DD-PBE0 on HSE06 geometries run on monoclinic ZrO2 (space group P21/c), C on O's site next to Ca on Zr's site, charge -1, spin 1/2, on the O site with 3 Zr at a mean 2.09 Å, about C1 symmetry, nucleus: Zr with 6 O at 2.05 to 2.31 Å and 1 C at 2.25 Å, 2.25 Å from the atom with the most spin (remark: the sign means little, as η is near 1) finished: C_Q(⁹¹Zr) = -27.7 MHz